First-principles data

compound & case & theory & remark & (+2/0) charge transition level above the VBM of amorphous ZrO$_2$ [eV] \\
\hline
near-interfacial V_O in an amorphous ZrO$_2$/Al$_2$O$_3$ bilayer, both layers amorphous & 0.1 Å into the amorphous Al2O3 from interface 1, at a site bonded to 2 Al + 1 Zr & TASK & one site in one model; includes a wider rearrangement of the stack; not converged with the cell's size; a lower structure may be missing; the same calculation in HSE06 missed its lab check & 3.66 \\